Formula & Symmetry & Case & Method & Remark & Result \\
\hline
InGaZnO$_{4}$ & No. 10 & gallium self-interstitial, cation-ordered cell, M = 1 μB at charge +2, M = 0 μB at charge +1, metastable structure in charge state +1 & HISS & one charge is never the lowest (negative U); the same atoms are lower as another defect; such values missed their lab check & vertical defect-to-conduction-band transition energy, initial charge +1 1.81 eV; vertical emission energy for radiative hole capture at charge state +1 2.23 eV \\
isolated neutral In–W diatomic system & - & energetically most favorable electronic state identified & scalar-relativistic r²SCAN & - & highest occupied molecular orbital energy at a separation of 0.9 Å -4.25 eV; highest occupied molecular orbital energy at a separation of 1 Å -4.61 eV; highest occupied molecular orbital energy at a separation of 1.1 Å -4.76 eV; highest occupied molecular orbital energy at a separation of 1.2 Å -4.60 eV; highest occupied molecular orbital energy at a separation of 1.3 Å -4.70 eV; highest occupied molecular orbital energy at a separation of 1.4 Å -4.74 eV \\
[Co(C$_{3}$H$_{3}$O$_{4}$)(H$_{2}$O)$_{5}$]⁺ dissolved in water & - & octahedral, quartet, ligand bound by 1 carboxyl O, protonated at carboxyl O; ligand, in any protonation state: malonate & B3LYP-D4/C-PCM with no outer waters & - & harmonic wavenumber of the highest-frequency mode 3828 1/cm \\
reaction PhEt* + O* → cyclo[C(CHCH3)CHCHCHCHCH]* + OH* on Mo(110) & - & PhEt: ethylbenzene & optB88-vdW//rev-vdW-DF2 & the same calculation in rev-vdW-DF2 missed its lab check & E$_{a}$ relative to separately adsorbed reactants 1.30 eV \\
Si(111) with one H on each top Si atom & - & etch step (*Si)GeI3 + I2(g) → *SiI + GeI4(g) (I2 breaking the last Ge-Si back bond), lateral cell area of 1.15 nm² & ωB97M-V//r²SCAN+rVV10 & not checked against measurements & reaction energy at infinite separation of both reactants and products -1.08 eV \\
HBr adsorbed on hydroxylated α-Al2O3(0001), with 15.3 bridging OH per nm² & - & coverage 0.73 per nm², intact & r²SCAN+rVV10 & at best metastable, as a reacted form is lower in r2SCAN+rVV10 & total Bader charge summed over the adsorbate atoms, net of nuclear charge -0.07 e; vacuum level shift upon adsorption 0.66 eV \\
amorphous SiO$_{2}$ with 4.1×10¹⁴ OH/cm² & - & MoCl5 adsorbed on a full inhibitor layer of butyl(dimethylamino)dimethylsilane (bound by SiMe2(nBu)(NMe2) + H* → SiC6H15* + C2H7N; 2.1 per nm²), lateral cell area: 1.45 nm² & transition-state theory on HSE06-D3(BJ)//r²SCAN+rVV10 & not checked against measurements; one patch of a glass that a learned potential made; the slab has a lower form; with estimated vibrations & Arrhenius desorption activation energy of the intact molecule at 400 °C 0.68 eV; log10 of the rate coefficient for molecular desorption in s⁻¹ at 250 °C 10.0; log10 of the rate coefficient for molecular desorption in s⁻¹ at 400 °C 11.5; log10 of the rate coefficient for molecular desorption in s⁻¹ at 550 °C 12.4 \\
gaseous tris(dimethylamido)antimony (Sb(NMe2)3) & - & C atom (bonded to 3 H and N; one of 6 alike), isolated molecule & r²SCAN+rVV10 & - & smallest bonded C–H distance 1.09 Å; longest C–H bond length 1.10 Å; interatomic distance between bonded C and N atoms 1.45 Å \\
monoclinic HfO2 & P21/c & Rh on Hf's site, net spin 1 μB at charge 0 and 0 μB at charge -1 & HISS & - & configuration coordinate displacement ΔQ for the 0/-1 transition 1.42 amu^½ Å; ΔR$_{max}$ between charge states 0 and -1 0.11 Å \\
reaction Ru(dmbd)(CO)3* → Ru(dmbd)(CO)2* + CO* on Ru(0001) precovered with 5.0 O per nm² & - & 1.59 nm² cell, dmbd: 2,3-dimethylbutadiene & rev-vdW-DF2 & - & d(Ru–C) at the transition state for the bond being cleaved 2.66 Å; abs(ν$_{imag}$) at the TS, rigid slab 95 1/cm; net Bader charge of the adsorbate at the transition state -0.95 e; zero-point energy correction to the forward activation energy 0.00 eV \\
F-substituted InGaZnO$_{4}$ (R3m, 6.25% of the O sublattice, 3.1×10²¹ cm⁻³) & - & crystal with Ga and Zn in separate layers, periodic array of neutral dopants, site beside 1 Ga and 3 Zn, at the undoped r2SCAN lattice, site symmetry 3m, no spin-orbit coupling & LAK on r²SCAN geometries & not checked against measurements; another form is close in energy, and other methods may prefer it & Fermi energy referenced to the CBM (RBA, dopant-free host, same electron density) 1.952 eV; g(E$_{F}$) of the undoped host in the rigid-band model at equal electron concentration 3.4e+21 per eV per cm³ \\
second intermediate in the aqueous cleavage of the Si-Si bond of Si(SiH3)(OH)2-SiH3 (a cluster model of silicon) by OH⁻ & - & 3 further explicit waters, etchant at 1 mol/L, associative path; at this point: with the bond broken and a new group on the center & B3LYP-D4/C-PCM & - & length of the Si–Si bond to the leaving group 4.084 Å \\
isolated neutral Na–Se diatomic system & - & b = 0 trajectory on the lowest electronic state found, as a function of relative translational energy & scalar-relativistic LDA & not checked against measurements & r$_{min}$ at 1000 eV 0.4529 Å; r$_{min}$ at 3000 eV 0.2987 Å \\
amorphous In-Ga-Zn oxide (In:Ga:Zn = 3:1:1) & - & O atom (bonded to 4 In at 2.14 to 2.30 Å), defect-free, quenched sample 2 & HSE06 on r²SCAN geometries & such values missed their lab check; a learned potential made the glass & electric quadrupole coupling constant C_Q of the O-17 nucleus -1.52 MHz \\
wurtzite ZnO & P63mc & Mo on Zn's site, charge +4 & HSE06 & - & shortest Mo–O interatomic distance 1.76 Å; interatomic distance r between Mo and its 2nd–4th closest O atoms 1.77 Å \\
Si$_{0.5}$Ge$_{0.5}$(100)-2×1 with 1 ML of H (one on every dimer atom) & - & O atom (in C5H9O2; bonded to C, and to Si of the surface; accepting an H bond from O) of reacted acetylacetone (enol) (turned into C5H9O2 (with H from the slab, on Si)), adsorption density 0.82 nm⁻² & r²SCAN on r²SCAN+rVV10 geometries & one random arrangement of the alloy; other products may be lower & initial-state Bader charge of O (no core hole) -1.38 e; net Bader charge of the core-ionized oxygen atom, core-hole charge included -0.82 e; core-hole-induced increase in the adsorbate's Bader electron count (overestimates CT) 0.20 \\
an extra Re atom in amorphous TiN & - & relaxed from the largest voids, mean over sites & r2SCAN & a learned potential made the glass & Re Bader charge at the local minimum 0.36 e; volume of the Bader basin of Re at its resting site 16.7 Å³; local magnetic moment of Re in the relaxed position 0.0 μ_B; shortest Re–X distance (X = any atom), relaxed geometry 2.02 Å \\
gas-phase reaction PBr3 + H2O → PBr2(OH) + HBr & - & - & PBE0-D3(BJ) & not checked against measurements; the barrier from the reactants' complex may be much higher & single-step enthalpy barrier at 298 K from separated reactants 167.8 kJ mol⁻¹; S(TS) − ΣS(separated reactants) at 298 K and 1 bar, one step -141 J/(mol K) \\
the gas-phase dissociation Nb(NH2)4 → Nb(NH2)3 + NH2 & - & - & ωB97M-V//ωB97X-D3(BJ) & not checked against measurements & bond strength (BDE, 0 K) 3.97 eV \\
reaction CH* → C* + H* on Ru/Si-terminated CsCl-type RuSi(110) & - & - & harmonic transition-state theory on optB88-vdW//rev-vdW-DF2 & the same calculation in rev-vdW-DF2 missed its lab check on barriers; the surface itself rearranges & log₁₀ of the forward rate constant k$_{f}$ (s⁻¹) at 200 °C 3.9; log₁₀ of the forward rate constant k$_{f}$ (s⁻¹) at 300 °C 5.5; log₁₀ of the forward rate constant k$_{f}$ (s⁻¹) at 400 °C 6.7; common logarithm of the rate constant of the back reaction in s⁻¹ per site, at 300 °C and unit coverages 8.2 \\
electron-attachment-induced cleavage of vapor-phase GaFBr$_{2}$ into neutral GaBr$_{2}$ and the atomic fluorine anion & - & - & B2GP-PLYP-D3(BJ)//ωB97X-D3(BJ) & not checked against measurements & thermodynamic threshold energy at 0 K 1.75 eV \\
Gd,Sc-codoped polar orthorhombic (Pca2_1) ZrO$_{2}$ with Gd on 6.25% and Sc on 6.25% of the cation sites and compensating vacancies on 3.12% of the O sites & - & fully relaxed, single Zr$_{28}$Gd$_{2}$Sc$_{2}$O$_{62}$ SQS & LDA & not checked against measurements; a more distorted form of the stress-free polar phase is lower; 4f levels left out & calculated energy gap (counting any defect levels) 3.5 eV \\
gas-phase reaction Al(CH3)2Cp → Al(CH3)Cp + CH3 & - & - & RPBE//PBE0-D3(BJ) & not checked against measurements & reaction enthalpy at 298 K 276.8 kJ mol⁻¹ \\
a-In-Zn-O (cation ratio In:Zn = 1:1) & - & O atom (bonded to 1 In and 3 Zn; 3.42 Å from the defect) at interstitial H (charge -1; as a hydroxyl; nearest metals Zn at 2.4 Å, Zn at 2.4 Å, Zn at 2.5 Å, In at 2.7 Å and In at 3.0 Å) & HSE06 on r²SCAN geometries & such values missed their lab check; a learned potential made the glass; it may ionize in a larger cell; metals trap two of the electrons, and in HSE06 such forms are almost never as stable as charge +1; the sign means little, as η is near 1 & electric quadrupole coupling constant C_Q of the O-17 nucleus 0.99 MHz \\
a free-standing (001) film of 6 cation layers cut from monoclinic (P21/c) ZrO2 & - & with 1 × (3 O replaced by 2 N) on each face per 27 Å² cell & one-shot HSE06 on r²SCAN+rVV10 orbitals and geometries & not checked against measurements & surface energy γ (mean of both faces, relative to the crystal and free NH3 and H2O at 0 K) 4.4 J m⁻²; relative energy ΔE with the bulk m-phase (P21/c) and isolated NH$_{3}$ and H$_{2}$O at 0 K as reference states 1240.1 meV per cation; total energy change from the clean film per replacement of 3 O by 2 N, with NH$_{3}$ uptake and H$_{2}$O release (exothermic if negative) 4.968 eV; IE shift vs. bare film (from bulk E$_{v}$, avg. of both faces) 0.28 eV \\
C & Fd-3m & H on C's site, charge -1, 2 unpaired electrons, H relaxed off the site, no free-carrier scattering, 1e20 defects/cm³ & HSE06 (partly with r²SCAN force constants) + T-matrix and Boltzmann transport & the same calculation in r2SCAN missed its lab check on dopants that give free carriers; leaves out scattering by the defect's spin or reorientation; from a small supercell, whose images affect the defect strongly & avg. phonon-defect scattering rate (ΔM only, f = 4 THz) 0.032 ns⁻¹; avg. phonon-defect scattering rate (ΔM only, f = 6 THz) 0.16 ns⁻¹; avg. phonon-defect scattering rate (ΔM only, f = 8 THz) 0.49 ns⁻¹; avg. phonon-defect scattering rate (ΔM only, f = 12 THz) 2.3 ns⁻¹; avg. phonon-defect scattering rate (ΔM only, f = 16 THz) 7.8 ns⁻¹; avg. phonon-defect scattering rate (ΔM only, f = 24 THz) 37 ns⁻¹ \\
SiH2 adsorbed on β-Si3N4(0001) with 6.0 NH2 and 6.0 NH per nm² & - & coverage 0.67 per nm², intact & r²SCAN+rVV10 & - & E$_{def}$(surface) 0.39 eV; adsorbate deformation energy 0.01 eV; E$_{int}$ between the deformed adsorbate and surface -2.27 eV; nonlocal dispersion contribution to the adsorption energy -0.15 eV; ΔZPVE upon adsorption 0.13 eV; highest normal-mode wavenumber of the adsorbate in the harmonic approximation 1996 1/cm \\
c-BN & - & molybdenum interstitial & HSE06 & a lower state may be missing; not converged with the cell's size; this method missed its lab check on levels & ZPL position for electron capture by a center of charge +1 3.55 eV; reorganization energy for electron capture by the q = +1 defect 0.53 eV; mean phonon energy E$_{ph}$ for capture of an electron by the +1 charge state 138 meV; lower bound to the Huang-Rhys S factor for electron capture at a centre in charge state +1 3.8; classical electron capture barrier for charge state +1 4.31 eV; emission maximum assuming radiative electron capture by a center of charge +1 3.02 eV \\
the reaction TaNCl3* → TaNCl2* + Cl* on N-terminated ε-TaN(10-11) & - & - & RPBE//rev-vdW-DF2 & this method puts whole depositions too far uphill & reaction energy at infinite separation of the adsorbed species -0.69 eV \\
intermediate in the aqueous cleavage of the Si-H bond of SiH3-H by HF2⁻ & - & 3 further explicit waters, etchant at 1 mol/L, associative path; at this point: adduct & ωB97M-V/SMD//B3LYP-D4 & - & Wiberg bond order (WBO) of the silicon–hydrogen bond to the leaving group 0.77; intrinsic atomic orbital (IAO) charge on the Si center 0.70 e; IAO charge q(H) of the leaving atom -0.29 e; WBI(Si–F, new bond) 0.28 \\
five-coordinate site of α-AlF$_{3}$(01$\bar{1}$2) & - & reaction Al(NMe2)* + 2 F* → Al vacancy + AlF2(NMe2)(g) at a top Al atom (originally bonded to 5 F), lateral cell area of 1.92 nm² & RPBE//r²SCAN+rVV10 & not checked against measurements; a state may be metastable & energy cost of releasing the etch product from the surface into the gas phase 2.31 eV \\
normal Ga-O bond near the interface of a-Al$_{2}$O$_{3}$ on a-InGaZn$_{4}$O$_{7}$ & - & 0.3 Å into the amorphous InGaZn4O7 from interface 1, total charge 0, reaction: Ga-O + H2 → Ga-H + H-O & r2SCAN & one path at one site in one model; an end point may not be fully relaxed; the products have a lower arrangement; not checked against measurements & barrier height for the reverse reaction 0.29 eV; ΔE$_{rxn}$ 0.69 eV \\